Simulation summary

FeB-type zirconium monogermanide; DFT-PBE; net magnetic moment 0.00 μB/atom
CuNi2Sb2O6(OH)4 (space group P21/c, no. 14); DFT (r2SCAN); net magnetic moment 0.00 μB/atom
Sc2VW2C5 (space group P-6m2); DFT (r2SCAN); net magnetic moment 0.00 μB/atom
Ta2Os3Ir3 (space group P63/mmc, no. 194); DFT-PBE; net magnetic moment 0.00 μB/atom
RbNaP2O6 (space group C2, no. 5); DFT (r2SCAN); net magnetic moment 0.00 μB/atom
CsRbAgF6 (space group Cm); DFT (r2SCAN) (remark: the magnetic order is undecided); net magnetic moment 0.00 μB/atom
CaCu2Te2 (space group P-3m1, no. 164); DFT (r2SCAN); net magnetic moment 0.00 μB/atom
SmFe4Al8 (space group I4/mmm, no. 139); DFT (r2SCAN) (remark: 4f moments left out; the magnetic order is undecided); net magnetic moment 0.56 μB/atom
Ca3Cu3AsP2 (space group P63/mmc, no. 194); r2SCAN+rVV10; net magnetic moment 0.00 μB/atom
LuY4Ag2Au3 (space group R-3m, no. 166); DFT (r2SCAN); net magnetic moment 0.00 μB/atom
CaCd(CO3)2 (space group R-3, no. 148); DFT (r2SCAN); net magnetic moment 0.00 μB/atom
V3Al (space group Fm-3m); DFT-PBE; net magnetic moment 0.00 μB/atom
Sr4Zn2Sn3N8 (space group P-3m1, no. 164); r2SCAN+rVV10; net magnetic moment 0.00 μB/atom
Cs2PaTaO6 (space group Fm-3m); DFT (r2SCAN); net magnetic moment 0.00 μB/atom
samarium chromate(V) (SmCrO4) (space group I41/amd, no. 141); r2SCAN+U (remark: 4f moments left out); net magnetic moment 0.17 μB/atom
NaMnTiI6 (space group P312, no. 149); r2SCAN+U+rVV10 (remark: the magnetic order is undecided); net magnetic moment 0.67 μB/atom
monticellite (calcium magnesium orthosilicate); DFT (r2SCAN); net magnetic moment 0.00 μB/atom
K2Zn2W3O12 (space group C2, no. 5); DFT (r2SCAN); net magnetic moment 0.00 μB/atom
NH4GeCl3 (space group R3m, no. 160); r2SCAN+D4; net magnetic moment 0.00 μB/atom
TiMnCu2Sn2 (space group P3m1); DFT (r2SCAN); net magnetic moment 0.77 μB/atom
Rb2ZnCo2S4 (space group P42/nnm, no. 134); DFT (r2SCAN); net magnetic moment 0.00 μB/atom
stannite CuZn2InS4; DFT (r2SCAN); net magnetic moment 0.00 μB/atom
(SOCl2)(PO2Cl3) (space group Cm, no. 8); r2SCAN+D4; net magnetic moment 0.00 μB/atom
Li2Si2S5 (space group I-4, no. 82); DFT (r2SCAN); net magnetic moment 0.00 μB/atom